Computed values

GeN4Si2 in #11, neutral V(Si) (site 1 of 2), 28-atom cell by PBE (remark: doubtful) -> largest spin moment on one atom 0.654 μB
AgCl6MoRb2 in #225, neutral V(Rb), 30-atom cell by vdW-DF-C09 -> largest spin moment on one atom 2.303 μB
ordered Cd0.5Zn0.5O in #160, P(O) (next to 1 Cd and 3 Zn), 7.14% P by PBE+D3(BJ) -> largest spin moment on one atom 0.486 μB
EuTe(001) surface in #225, 9.6 Å film by LDA -> largest spin moment on one atom 6.811 μB